formula, system, method, remark, result
H abstraction from CH3OH* to give CH3O* and H* on Mo(110) bearing 1.7 PhEt per nm², "1.75 nm² cell, PhEt: ethylbenzene", r2SCAN+rVV10//rev-vdW-DF2, the same calculation in rev-vdW-DF2 missed its lab check on clean surfaces' barriers; the search may have missed a lower arrangement of the layer, activation barrier from the adsorbed reactant 0.14 eV; reverse activation barrier from the separately adsorbed products 1.86 eV
breakdown of CHOH already adsorbed on ruthenium (0001) into CH* and OH*, -, optB88-vdW//rev-vdW-DF2, the same calculation in rev-vdW-DF2 missed its lab check, activation barrier from the adsorbed reactant 0.33 eV